Within DFT (r2SCAN), LaInSiSn (space group Pmmm, #47) is found to have a density of states within about 0.2 eV of the Fermi energy of 0.479 states/eV per atom, an avg. Fermi velocity vF of 7.462 10⁵ m/s, a ħω_p (directional average) of 6.868 eV and an orientation-averaged ρλ product of 10.64 10⁻¹⁶ Ω m².